Computed values

At the DFT-LDA level, Hf₂TiSnSe₈ (C2/m) (remark: doubtful: it includes the strain energy of another functional's geometry) shows a mixing energy relative to HfSnSe₄ and HfTiSe₄ in the P-3m1 structure of 25.29 meV per atom.